Calculated properties

[r2SCAN+rVV10] CdC2H3PO3·H2O (#31): CBM effective mass = 1.40 m_0